Relaxed structures from a DFT study of an O vacancy near the interface of amorphous Al2O3 on SnO(001)

They can include metastable forms and reference structures, such as a clean host or a free molecule. Learned potentials proposed many of the starting structures, and made any amorphous part.

A reaction's end (Al50O122Sn48), relaxed in r2SCAN+rVV10:
220
Lattice="10.7281 0 0 0 10.7281 0 0 0 28.4067" pbc="T T T"
Sn 1.8 2.023 1.723
Sn 7.131 1.976 1.677
Sn 4.57 4.62 1.68
Sn 9.993 4.746 1.651
Sn 7.162 7.387 1.656
Sn 9.721 10.125 1.667
Sn 1.838 7.435 1.855
Sn 4.311 9.991 1.879
O 8.602 3.384 2.708
O 5.689 0.594 2.832
O 0.338 0.744 2.829
O 3.253 6.017 2.808
O 5.94 5.958 2.83
O 8.623 6.072 2.777
O 0.354 8.802 2.816
O 3.239 3.329 2.909
O 5.917 3.273 2.938
O 0.547 3.425 2.928
O 0.586 6.117 2.938
O 5.719 8.633 2.858
O 8.408 8.756 2.878
O 2.999 0.657 2.999
O 8.362 0.722 2.962
O 3.032 8.674 3.162
Sn 7.293 4.673 3.947
Sn 9.814 2.077 3.99
Sn 1.904 4.694 4.04
Sn 9.82 7.423 3.99
Sn 7.075 10.046 4.027
Sn 4.489 1.986 4.061
Sn 4.535 7.269 4.061
Sn 1.62 10.106 4.094
Sn 1.816 1.939 6.534
Sn 7.186 1.928 6.519
Sn 4.611 4.583 6.523
Sn 9.983 4.649 6.52
Sn 1.819 7.307 6.533
Sn 7.185 7.314 6.531
Sn 4.388 9.939 6.536
Sn 9.744 10.009 6.534
O 0.378 0.623 7.634
O 5.749 0.555 7.6
O 8.634 3.293 7.609
O 3.256 5.93 7.616
O 8.621 5.983 7.635
O 0.372 8.662 7.616
O 3.062 0.565 7.726
O 3.262 3.246 7.654
O 5.947 3.243 7.743
O 0.578 3.305 7.723
O 5.942 5.928 7.708
O 0.586 5.983 7.749
O 5.738 8.605 7.655
O 8.423 8.667 7.748
O 8.422 0.62 7.763
O 3.065 8.605 7.778
Sn 4.512 1.886 8.817
Sn 9.855 1.953 8.826
Sn 1.939 4.611 8.817
Sn 7.31 4.609 8.802
Sn 4.506 7.252 8.823
Sn 9.865 7.321 8.825
Sn 1.7 9.975 8.827
Sn 7.066 9.994 8.849
Sn 10.03 4.501 11.25
Sn 4.663 4.556 11.23
Sn 1.894 1.793 11.299
Sn 7.125 7.218 11.314
Sn 1.859 7.264 11.302
Sn 9.711 9.979 11.31
Sn 7.139 1.933 11.401
Sn 4.364 9.888 11.42
O 0.384 0.533 12.341
O 3.267 5.882 12.321
O 8.621 5.859 12.33
O 0.715 3.194 12.441
O 3.452 3.18 12.373
O 8.773 3.181 12.399
O 0.316 8.565 12.388
O 5.735 0.482 12.484
O 5.938 5.819 12.497
O 0.597 5.89 12.467
O 5.717 8.532 12.491
O 8.414 0.499 12.604
O 8.396 8.518 12.579
O 3.06 0.537 12.673
O 3.012 8.553 12.651
Sn 9.842 7.175 13.372
Sn 2.04 4.496 13.52
Sn 9.948 1.863 13.643
Sn 7.253 4.392 13.57
Sn 4.564 1.873 13.695
Sn 4.475 7.162 13.694
Sn 1.652 9.925 13.707
Sn 7.074 9.897 13.687
O 10.483 4.557 15.603
Al 10.393 6.521 15.875
O 1.502 6.256 16.05
O 3.077 8.798 16.396
Al 1.365 4.529 16.521
O 0.096 8.194 16.653
O 8.933 6.048 16.906
Al 1.875 7.715 16.943
O 2.584 3.469 17.006
Al 9.523 4.373 17.079
O 8.873 0.041 17.294
O 0.55 1.604 17.3
O 8.62 2.962 17.554
Al 9.858 9.287 17.625
Al 3.857 9.782 17.569
O 5.795 4.031 17.657
Al 2.176 1.995 17.797
O 3.384 0.701 17.873
Al 9.682 1.516 17.868
O 0.274 4.696 18.04
O 8.299 8.53 17.952
O 5.638 9.397 17.964
Al 7.319 10.207 18.166
Al 6.951 2.968 18.359
Al 8.346 6.837 18.37
O 4.349 6.685 18.475
O 1.71 7.099 18.64
O 6.691 1.226 18.683
O 6.744 6.628 18.906
Al 5.727 5.132 19.009
Al 5.52 7.896 18.964
O 3.034 9.312 19.084
O 10.691 9.428 19.2
Al 0.481 5.904 19.355
O 9.563 1.242 19.59
O 9.441 6.178 19.58
O 2.187 1.936 19.662
Al 3.219 6.154 19.682
Al 2.997 0.27 19.808
O 7.075 4.07 19.79
Al 1.561 8.57 19.92
O 7.66 10.109 19.954
O 1.877 5.004 20.174
O 4.556 5.143 20.423
Al 9.516 10.076 20.44
Al 6.411 0.775 20.454
O 4.545 0.576 20.641
O 5.66 8.39 20.695
Al 2.077 3.3 20.795
O 0.524 7.272 20.77
O 2.972 7.352 21.023
Al 9.961 2.028 21.064
O 1.87 9.994 21.077
O 8.919 8.466 21.299
O 6.224 2.292 21.411
Al 9.393 6.679 21.355
Al 7.204 8.998 21.525
O 0.554 3.053 21.589
Al 7.226 3.882 21.562
O 10.037 0.402 21.821
O 8.827 3.147 21.825
O 3.541 3.162 21.792
O 7.84 5.801 21.887
Al 4.434 7.916 21.903
Al 4.603 1.786 21.958
Al 1.459 6.428 22.075
O 6.838 10.676 22.095
Al 4.318 4.836 22.217
O 10.556 5.584 22.347
O 4.961 6.487 22.728
Al 2.071 9.482 22.738
Al 10.085 3.902 22.926
O 2.603 5.282 22.89
O 5.994 4.316 23.003
O 3.832 9.21 22.956
Al 6.705 6.335 23.139
O 6.883 8.23 23.09
O 1.464 7.847 23.226
Al 10.478 0.572 23.534
O 4.365 1.069 23.549
Al 7.365 0.6 23.61
O 1.339 10.613 23.84
O 10.47 2.29 23.924
O 7.268 2.258 24.119
O 8.929 10.669 24.121
O 9.09 4.394 24.342
Al 4.643 9.967 24.351
O 3.973 3.665 24.638
Al 2.63 4.816 24.623
Al 5.841 3.343 24.669
O 7.123 6.614 24.845
O 6.392 10.387 24.817
Al 1.42 7.44 24.935
Al 6.91 8.427 24.898
Al 3.71 1.821 25.088
O 1.046 4.29 25.192
O 5.112 8.393 25.249
Al 8.364 2.972 25.424
O 2.863 6.429 25.403
O 10.645 6.713 25.463
Al 0.463 2.533 25.573
O 3.577 10.601 25.629
O 2.072 1.827 25.697
Al 10.062 5.018 25.701
O 1.4 8.904 25.815
Al 1.66 10.721 25.813
O 5.27 2.025 25.881
O 6.957 4.011 25.898
Al 9.073 10.586 25.911
O 10.668 0.58 25.976
O 8.447 8.848 26.026
Al 7.039 5.695 26.349
Al 4.295 7.195 26.293
Al 6.296 0.731 26.42
O 8 1.174 26.415
O 9.828 3.311 26.45
Al 9.568 7.539 26.677
O 8.745 5.961 26.863
O 5.519 6.208 26.99
O 3.401 8.229 27.429
Al 3.862 9.983 27.39
Al 1.577 8.675 27.607
O 5.506 10.491 27.583
O 2.109 10.396 27.693
O 10.655 8.136 27.894

A reaction's end (Al50H2O122Sn48), relaxed in HSE06+D3(BJ):
222
Lattice="10.7281 0 0 0 10.7281 0 0 0 28.4067" pbc="T T T"
Sn 7.092 1.921 1.714
Sn 1.749 2.012 1.745
Sn 4.54 4.592 1.703
Sn 9.945 4.701 1.685
Sn 7.141 7.33 1.691
Sn 9.684 10.084 1.704
Sn 1.811 7.437 1.86
Sn 4.284 9.967 1.89
O 8.556 3.325 2.735
O 0.293 0.729 2.844
O 3.227 6.016 2.801
O 8.6 6.011 2.831
O 0.329 8.785 2.846
O 5.645 0.543 2.878
O 3.195 3.323 2.926
O 5.915 5.908 2.861
O 0.567 6.108 2.923
O 5.688 8.586 2.852
O 8.381 8.696 2.909
O 2.957 0.646 2.991
O 8.319 0.661 2.994
O 5.872 3.223 2.954
O 0.5 3.412 2.965
O 3.008 8.671 3.166
Sn 9.772 2.037 4.013
Sn 7.251 4.616 3.975
Sn 1.869 4.69 4.04
Sn 9.803 7.381 4.009
Sn 7.037 9.988 4.046
Sn 4.438 1.958 4.071
Sn 4.501 7.245 4.059
Sn 1.596 10.092 4.099
Sn 1.761 1.933 6.525
Sn 7.134 1.878 6.513
Sn 4.567 4.558 6.513
Sn 9.935 4.616 6.511
Sn 1.787 7.302 6.518
Sn 7.154 7.26 6.523
Sn 4.351 9.914 6.524
Sn 9.706 9.977 6.526
O 5.696 0.509 7.608
O 0.326 0.613 7.613
O 3.21 3.241 7.643
O 8.58 3.241 7.58
O 3.223 5.925 7.588
O 8.589 5.929 7.639
O 5.706 8.557 7.617
O 0.341 8.653 7.609
O 3.01 0.559 7.691
O 8.372 0.567 7.746
O 5.894 3.195 7.718
O 0.526 3.297 7.718
O 5.91 5.879 7.697
O 0.552 5.974 7.709
O 8.392 8.613 7.723
O 3.033 8.6 7.765
Sn 4.457 1.861 8.791
Sn 9.799 1.92 8.802
Sn 1.891 4.607 8.784
Sn 7.263 4.554 8.78
Sn 4.472 7.23 8.789
Sn 9.834 7.289 8.801
Sn 7.028 9.941 8.824
Sn 1.663 9.968 8.799
Sn 4.59 4.564 11.148
Sn 1.806 1.808 11.224
Sn 9.973 4.481 11.217
Sn 7.077 1.882 11.341
Sn 7.116 7.162 11.276
Sn 1.819 7.274 11.255
Sn 4.333 9.856 11.334
Sn 9.667 9.943 11.283
O 0.32 0.53 12.288
O 8.703 3.133 12.325
O 3.368 3.208 12.276
O 8.606 5.814 12.339
O 3.233 5.902 12.253
O 5.668 0.414 12.435
O 0.646 3.193 12.413
O 5.908 5.753 12.428
O 0.568 5.894 12.407
O 5.696 8.47 12.392
O 0.288 8.56 12.38
O 2.995 0.554 12.536
O 8.377 8.455 12.549
O 8.353 0.444 12.554
O 2.994 8.572 12.585
Sn 9.831 7.146 13.35
Sn 7.194 4.338 13.508
Sn 1.992 4.502 13.459
Sn 9.881 1.839 13.58
Sn 4.491 1.869 13.566
Sn 4.445 7.151 13.613
Sn 7.02 9.838 13.623
Sn 1.638 9.945 13.632
O 10.504 4.564 15.639
H 7.105 1.571 15.804
H 6.461 1.946 15.871
Al 10.409 6.527 15.877
O 1.518 6.273 16.054
O 3.091 8.814 16.42
Al 1.385 4.552 16.537
O 0.108 8.208 16.658
O 8.962 6.059 16.927
Al 1.884 7.733 16.947
O 2.59 3.466 16.98
Al 9.567 4.395 17.128
O 8.899 0.056 17.324
O 0.573 1.605 17.331
O 8.676 2.988 17.629
Al 9.882 9.299 17.646
Al 3.88 9.79 17.588
O 5.841 4.036 17.689
Al 2.199 2.006 17.803
O 3.405 0.709 17.886
Al 9.716 1.523 17.912
O 8.324 8.547 17.971
O 5.669 9.415 17.981
O 0.321 4.729 18.065
Al 7.35 10.224 18.201
Al 6.993 2.984 18.405
Al 8.379 6.856 18.386
O 4.389 6.702 18.493
O 1.745 7.124 18.647
O 6.733 1.243 18.727
O 6.778 6.641 18.915
Al 5.759 5.149 19.029
Al 5.559 7.911 18.976
O 3.07 9.334 19.105
O 10.72 9.437 19.212
Al 0.52 5.94 19.374
O 9.606 1.23 19.626
O 9.478 6.204 19.591
O 2.231 1.965 19.666
Al 3.254 6.183 19.695
Al 3.032 0.294 19.815
O 7.092 4.09 19.826
Al 1.597 8.594 19.927
O 7.694 10.119 19.98
O 1.912 5.036 20.192
O 4.578 5.159 20.427
Al 6.437 0.785 20.483
Al 9.555 10.09 20.459
O 4.574 0.604 20.652
O 5.698 8.405 20.701
Al 2.111 3.325 20.798
O 0.563 7.295 20.775
O 3.009 7.375 21.032
Al 10.001 2.024 21.095
O 1.904 10.014 21.079
O 8.952 8.478 21.313
O 6.259 2.3 21.439
Al 9.426 6.695 21.364
Al 7.24 9.014 21.53
O 0.585 3.075 21.577
Al 7.259 3.89 21.587
O 10.079 0.403 21.845
O 3.572 3.183 21.795
O 8.861 3.156 21.824
O 7.882 5.814 21.904
Al 4.474 7.934 21.907
Al 4.631 1.81 21.965
Al 1.5 6.442 22.068
O 6.857 10.684 22.105
Al 4.351 4.855 22.214
O 10.595 5.601 22.337
O 4.998 6.501 22.719
Al 2.107 9.489 22.732
Al 10.121 3.92 22.907
O 2.642 5.301 22.891
O 6.019 4.333 23.005
O 3.866 9.225 22.955
Al 6.736 6.356 23.132
O 6.908 8.245 23.087
O 1.505 7.856 23.22
O 4.395 1.088 23.548
Al 7.378 0.62 23.611
Al 10.508 0.577 23.563
O 1.375 10.618 23.83
O 10.508 2.307 23.9
O 7.294 2.276 24.12
O 8.938 10.689 24.109
O 9.128 4.406 24.324
Al 4.671 9.986 24.346
O 4.001 3.676 24.638
Al 2.666 4.832 24.617
Al 5.865 3.356 24.667
O 7.146 6.636 24.834
O 6.413 10.403 24.818
Al 1.461 7.449 24.924
Al 6.933 8.443 24.888
Al 3.737 1.834 25.082
O 1.082 4.307 25.179
O 5.139 8.415 25.247
Al 8.393 2.999 25.403
O 2.9 6.44 25.4
O 10.683 6.723 25.442
Al 0.497 2.557 25.538
O 3.605 10.621 25.618
O 2.095 1.837 25.68
Al 10.095 5.032 25.678
Al 1.687 0.002 25.786
O 1.442 8.913 25.796
O 10.686 0.58 25.915
O 5.296 2.043 25.877
O 6.988 4.032 25.884
Al 9.082 10.598 25.889
O 8.475 8.859 26.004
Al 7.07 5.716 26.331
Al 4.327 7.214 26.289
Al 6.313 0.745 26.418
O 8.018 1.177 26.418
O 9.862 3.322 26.423
Al 9.604 7.553 26.645
O 8.781 5.978 26.833
O 5.554 6.229 26.977
O 3.425 8.243 27.423
Al 3.878 9.998 27.375
Al 1.602 8.693 27.586
O 5.51 10.521 27.583
O 2.129 10.411 27.668
O 10.684 8.152 27.859

A reaction's end (Al50H2O122Sn48), relaxed in HSE06+D3(BJ):
222
Lattice="10.7281 0 0 0 10.7281 0 0 0 28.4067" pbc="T T T"
Sn 7.101 1.901 1.721
Sn 4.523 4.602 1.712
Sn 9.926 4.681 1.692
Sn 7.138 7.309 1.699
Sn 9.697 10.069 1.712
Sn 1.756 2.021 1.752
Sn 1.808 7.447 1.863
Sn 4.299 9.977 1.891
O 0.313 0.724 2.841
O 8.547 3.295 2.758
O 3.211 6.035 2.818
O 8.582 5.978 2.849
O 5.697 8.584 2.849
O 5.665 0.537 2.898
O 5.861 3.219 2.933
O 3.186 3.345 2.945
O 5.897 5.904 2.877
O 0.55 6.105 2.903
O 8.391 8.665 2.908
O 0.338 8.782 2.87
O 8.339 0.631 3
O 2.978 0.667 2.994
O 0.49 3.408 2.972
O 3.017 8.691 3.162
Sn 9.781 2.017 4.022
Sn 7.233 4.597 3.984
Sn 1.851 4.7 4.046
Sn 9.802 7.361 4.014
Sn 4.444 1.967 4.077
Sn 4.498 7.257 4.066
Sn 7.051 9.967 4.052
Sn 1.613 10.101 4.104
Sn 1.777 1.947 6.527
Sn 7.145 1.852 6.52
Sn 4.529 4.584 6.524
Sn 9.902 4.584 6.513
Sn 7.152 7.231 6.515
Sn 1.79 7.313 6.531
Sn 4.383 9.939 6.527
Sn 9.743 9.944 6.53
O 5.731 0.512 7.646
O 0.375 0.592 7.601
O 8.556 3.195 7.614
O 3.19 5.962 7.634
O 5.737 8.562 7.596
O 8.415 0.514 7.74
O 3.05 0.602 7.699
O 5.87 3.2 7.673
O 0.5 3.279 7.715
O 3.185 3.278 7.671
O 5.879 5.886 7.702
O 8.554 5.877 7.657
O 0.511 5.965 7.672
O 0.368 8.643 7.663
O 8.426 8.553 7.706
O 3.057 8.647 7.751
Sn 4.465 1.891 8.796
Sn 9.825 1.888 8.796
Sn 7.222 4.537 8.782
Sn 1.853 4.62 8.805
Sn 4.48 7.256 8.81
Sn 9.833 7.25 8.803
Sn 7.062 9.895 8.814
Sn 1.701 9.984 8.804
Sn 7.183 1.743 11.228
Sn 4.58 4.552 11.183
Sn 1.79 1.803 11.266
Sn 9.918 4.455 11.266
Sn 7.131 7.14 11.345
Sn 1.886 7.24 11.286
Sn 9.718 9.905 11.292
Sn 4.378 9.906 11.381
H 5.925 3.163 11.539
O 0.321 0.535 12.314
O 8.669 5.854 12.334
O 8.467 3.134 12.436
O 3.417 3.178 12.415
O 0.596 5.87 12.397
O 3.252 5.901 12.366
O 0.347 8.553 12.386
O 8.401 0.4 12.544
O 2.981 0.485 12.485
O 5.715 0.598 12.49
O 0.565 3.179 12.467
O 5.964 5.665 12.511
O 5.742 8.529 12.474
O 8.414 8.456 12.595
O 3.05 8.553 12.618
Sn 9.889 7.153 13.36
Sn 1.986 4.482 13.507
Sn 9.828 1.83 13.611
Sn 1.664 9.932 13.643
H 5.933 3.104 13.731
Sn 4.457 7.174 13.685
Sn 7.056 9.873 13.664
Sn 4.392 1.791 13.796
Sn 7.299 4.51 13.788
O 10.509 4.572 15.643
Al 10.42 6.533 15.883
O 1.527 6.275 16.065
O 3.098 8.813 16.414
Al 1.385 4.554 16.548
O 0.117 8.216 16.659
O 8.97 6.074 16.929
O 2.599 3.485 17.009
Al 1.89 7.738 16.952
Al 9.56 4.403 17.122
O 8.901 0.061 17.31
O 0.569 1.63 17.318
O 8.658 2.992 17.596
Al 9.884 9.307 17.639
Al 3.879 9.8 17.579
O 5.84 4.054 17.669
Al 2.195 2.015 17.805
O 3.395 0.714 17.887
Al 9.709 1.534 17.892
O 8.326 8.557 17.965
O 5.668 9.423 17.971
O 0.31 4.729 18.071
Al 7.35 10.231 18.185
Al 6.983 2.995 18.387
Al 8.378 6.867 18.384
O 4.386 6.707 18.486
O 1.744 7.127 18.648
O 6.726 1.252 18.701
O 6.775 6.652 18.905
Al 5.753 5.162 19.013
Al 5.553 7.921 18.968
O 3.069 9.335 19.096
O 10.72 9.448 19.207
Al 0.515 5.944 19.374
O 9.599 1.248 19.608
O 9.475 6.214 19.59
O 2.222 1.967 19.667
Al 3.25 6.188 19.689
Al 3.029 0.298 19.808
O 7.089 4.1 19.808
Al 1.597 8.599 19.924
O 7.69 10.133 19.966
O 1.909 5.044 20.192
O 4.577 5.165 20.417
Al 9.55 10.1 20.447
Al 6.435 0.795 20.464
O 4.573 0.61 20.64
O 5.695 8.414 20.693
Al 2.109 3.331 20.794
O 0.56 7.304 20.772
O 3.008 7.381 21.026
Al 9.997 2.038 21.078
O 1.905 10.019 21.073
O 8.947 8.49 21.303
O 6.257 2.309 21.419
Al 9.424 6.706 21.36
Al 7.236 9.025 21.521
O 0.581 3.084 21.57
Al 7.255 3.9 21.572
O 10.076 0.416 21.829
O 3.571 3.188 21.787
O 8.858 3.168 21.812
O 7.879 5.824 21.894
Al 4.473 7.941 21.899
Al 4.633 1.816 21.953
Al 1.498 6.448 22.062
O 6.857 10.695 22.093
Al 4.349 4.861 22.206
O 10.592 5.609 22.331
O 4.997 6.507 22.71
Al 2.107 9.495 22.726
Al 10.118 3.928 22.898
O 2.642 5.308 22.885
O 3.866 9.232 22.948
O 6.018 4.338 22.992
Al 6.734 6.365 23.123
O 6.905 8.255 23.078
O 1.506 7.863 23.214
Al 10.508 0.588 23.545
O 4.397 1.095 23.538
Al 7.38 0.627 23.601
O 1.372 10.625 23.821
O 10.506 2.315 23.892
O 7.295 2.284 24.108
O 8.941 10.697 24.097
O 9.127 4.414 24.315
Al 4.673 9.993 24.337
O 4.002 3.683 24.629
Al 2.667 4.839 24.611
Al 5.866 3.363 24.656
O 7.147 6.644 24.825
O 6.416 10.41 24.807
Al 1.463 7.456 24.918
Al 6.934 8.452 24.88
Al 3.738 1.841 25.072
O 1.083 4.313 25.173
O 5.14 8.423 25.241
Al 8.394 3.006 25.394
O 2.901 6.447 25.394
O 10.685 6.73 25.433
Al 0.496 2.562 25.531
O 3.606 10.629 25.608
O 2.096 1.844 25.669
Al 10.097 5.039 25.669
Al 1.688 0.01 25.779
O 1.444 8.921 25.789
O 10.688 0.589 25.914
O 5.297 2.05 25.866
O 6.988 4.04 25.873
Al 9.085 10.607 25.878
O 8.478 8.868 25.995
Al 7.072 5.723 26.322
Al 4.328 7.222 26.282
Al 6.316 0.753 26.407
O 8.02 1.185 26.406
O 9.862 3.329 26.414
Al 9.607 7.56 26.636
O 8.782 5.986 26.824
O 5.556 6.237 26.968
O 3.427 8.251 27.418
Al 3.881 10.006 27.366
Al 1.605 8.7 27.579
O 5.513 10.528 27.572
O 2.133 10.419 27.662
O 10.69 8.154 27.852

A reaction's end (Al50O122Sn48), relaxed in HSE06+D3(BJ):
220
Lattice="10.7281 0 0 0 10.7281 0 0 0 28.4067" pbc="T T T"
Sn 7.152 1.942 1.721
Sn 4.584 4.615 1.714
Sn 9.992 4.729 1.694
Sn 7.158 7.351 1.701
Sn 9.717 10.109 1.716
Sn 1.81 2.035 1.758
Sn 1.824 7.463 1.874
Sn 4.311 9.99 1.895
O 8.619 3.348 2.748
O 0.346 0.755 2.842
O 3.249 6.042 2.796
O 8.625 6.034 2.827
O 5.694 0.563 2.867
O 3.26 3.348 2.947
O 5.94 5.929 2.885
O 0.589 6.134 2.948
O 5.701 8.607 2.864
O 8.393 8.717 2.911
O 0.341 8.811 2.869
O 3.009 0.672 3.018
O 8.372 0.685 3.015
O 5.937 3.243 2.958
O 0.565 3.437 2.966
O 3.019 8.694 3.174
Sn 9.832 2.061 4.021
Sn 7.297 4.639 3.984
Sn 9.819 7.404 4.02
Sn 4.501 1.979 4.081
Sn 1.916 4.716 4.051
Sn 4.519 7.268 4.069
Sn 7.068 10.013 4.053
Sn 1.629 10.119 4.113
Sn 7.205 1.904 6.529
Sn 1.834 1.956 6.543
Sn 4.62 4.586 6.533
Sn 9.988 4.64 6.529
Sn 1.81 7.324 6.538
Sn 7.176 7.286 6.541
Sn 4.391 9.944 6.541
Sn 9.746 10.001 6.541
O 5.761 0.537 7.607
O 0.391 0.634 7.613
O 8.656 3.265 7.609
O 3.254 5.951 7.599
O 8.62 5.954 7.641
O 5.725 8.586 7.642
O 0.359 8.674 7.635
O 3.074 0.586 7.728
O 5.97 3.225 7.725
O 0.601 3.318 7.726
O 3.286 3.266 7.67
O 5.94 5.909 7.731
O 0.583 5.995 7.741
O 8.411 8.637 7.736
O 8.437 0.591 7.776
O 3.052 8.626 7.776
Sn 4.533 1.888 8.811
Sn 9.873 1.941 8.819
Sn 1.945 4.63 8.804
Sn 7.317 4.581 8.8
Sn 4.495 7.259 8.809
Sn 9.857 7.311 8.819
Sn 1.703 9.993 8.816
Sn 7.07 9.97 8.841
Sn 10.045 4.497 11.228
Sn 4.642 4.597 11.183
Sn 1.911 1.815 11.264
Sn 7.125 7.191 11.297
Sn 1.834 7.292 11.281
Sn 9.722 9.969 11.297
Sn 7.165 1.919 11.355
Sn 4.372 9.89 11.368
O 0.407 0.541 12.287
O 8.624 5.825 12.323
O 3.253 5.919 12.273
O 5.752 0.456 12.427
O 8.813 3.148 12.355
O 0.753 3.209 12.412
O 3.489 3.229 12.353
O 0.587 5.907 12.438
O 5.702 8.511 12.431
O 0.291 8.573 12.407
O 5.928 5.791 12.476
O 8.437 0.464 12.589
O 3.082 0.577 12.627
O 8.376 8.467 12.567
O 2.999 8.591 12.603
Sn 9.833 7.155 13.36
Sn 7.262 4.355 13.511
Sn 2.049 4.521 13.49
Sn 4.603 1.882 13.62
Sn 9.973 1.852 13.601
Sn 4.464 7.178 13.643
Sn 7.07 9.878 13.642
Sn 1.673 9.959 13.668
O 10.477 4.552 15.635
Al 10.38 6.514 15.881
O 1.486 6.259 16.066
O 3.057 8.8 16.421
Al 1.351 4.538 16.544
O 0.077 8.197 16.662
O 8.929 6.045 16.924
O 2.553 3.449 16.987
Al 1.851 7.721 16.955
Al 9.528 4.377 17.116
O 8.862 0.039 17.317
O 0.531 1.594 17.332
O 8.624 2.97 17.599
Al 9.847 9.286 17.646
Al 3.843 9.776 17.59
O 5.794 4.027 17.686
Al 2.157 1.99 17.807
O 3.362 0.693 17.888
Al 9.67 1.51 17.901
O 8.289 8.532 17.97
O 5.632 9.399 17.978
O 0.277 4.709 18.067
Al 7.313 10.208 18.191
Al 6.947 2.973 18.392
Al 8.343 6.841 18.384
O 4.351 6.689 18.494
O 6.692 1.229 18.708
O 1.708 7.109 18.652
O 6.741 6.628 18.912
Al 5.72 5.138 19.025
Al 5.522 7.897 18.976
O 3.033 9.317 19.106
O 10.683 9.427 19.213
Al 0.482 5.922 19.374
O 9.559 1.226 19.618
O 9.442 6.192 19.59
O 2.191 1.948 19.669
Al 3.217 6.169 19.697
Al 2.994 0.278 19.815
O 7.059 4.077 19.815
Al 1.559 8.579 19.93
O 7.654 10.109 19.972
O 1.876 5.02 20.19
O 4.543 5.146 20.427
Al 6.402 0.773 20.471
Al 9.515 10.08 20.454
O 4.539 0.59 20.647
O 5.662 8.391 20.7
Al 2.075 3.311 20.798
O 0.525 7.282 20.778
O 2.973 7.36 21.034
Al 9.962 2.017 21.086
O 1.869 9.999 21.081
O 8.914 8.469 21.309
O 6.224 2.288 21.426
Al 9.391 6.685 21.362
Al 7.203 9.004 21.527
O 0.547 3.064 21.574
Al 7.223 3.879 21.578
O 10.043 0.395 21.837
O 8.825 3.147 21.821
O 3.537 3.168 21.793
O 7.846 5.803 21.899
Al 4.439 7.919 21.907
Al 4.599 1.796 21.959
Al 1.463 6.43 22.071
O 6.825 10.675 22.1
Al 4.316 4.841 22.215
O 10.558 5.589 22.337
O 4.964 6.487 22.72
Al 2.073 9.475 22.734
Al 10.086 3.908 22.905
O 2.607 5.288 22.891
O 5.986 4.317 22.999
O 3.833 9.211 22.955
Al 6.702 6.345 23.13
O 6.873 8.234 23.085
O 1.471 7.844 23.224
O 4.364 1.075 23.544
Al 7.35 0.608 23.606
Al 10.477 0.567 23.553
O 1.34 10.605 23.829
O 10.476 2.295 23.898
O 7.263 2.264 24.115
O 8.909 10.677 24.105
O 9.097 4.394 24.324
Al 4.641 9.973 24.343
O 3.97 3.664 24.634
Al 2.635 4.821 24.618
Al 5.835 3.344 24.662
O 7.117 6.624 24.831
O 6.384 10.391 24.812
Al 1.43 7.438 24.928
Al 6.904 8.431 24.886
Al 3.706 1.822 25.078
O 1.051 4.294 25.18
O 5.11 8.404 25.247
Al 8.363 2.987 25.401
O 2.87 6.428 25.401
O 10.654 6.711 25.445
Al 0.465 2.543 25.538
O 3.575 10.61 25.614
O 2.065 1.825 25.677
Al 10.065 5.019 25.679
O 1.413 8.902 25.801
Al 1.657 10.719 25.788
O 10.657 0.57 25.92
O 5.265 2.031 25.871
O 6.956 4.021 25.88
Al 9.054 10.587 25.885
O 8.447 8.848 26.004
Al 7.041 5.704 26.329
Al 4.298 7.204 26.289
Al 6.285 0.735 26.411
O 7.989 1.166 26.412
O 9.831 3.31 26.422
Al 9.576 7.541 26.649
O 8.75 5.966 26.834
O 5.526 6.219 26.975
O 3.399 8.234 27.425
Al 3.851 9.989 27.371
Al 1.575 8.683 27.591
O 5.483 10.513 27.577
O 2.104 10.401 27.671
O 10.659 8.137 27.864
